According to PBEsol, Sn3PtS7Se (space group R3m) has a computed max. energy gap near E_F of 0.700 eV and a computed occupied-unoccupied gap of 0.700 eV.
According to PBE+D3, a 2D slab of BiSbSe3 (space group R3m, No. 160) (1 layer) (remark: doubtful: it includes the strain energy of another functional's geometry) has a formation energy per atom of -0.27 eV per atom.
According to PBEsol, ZrTi3S8 (space group Cm) has an average distance d_avg from S to the 3 nearest atoms of 2.439 angstrom.
According to LDA, Mo3TiCN (space group Imm2, No. 44) has a D(E) averaged from about 0.2 eV below to about 0.2 eV above E_F of 0.506 states/eV per atom.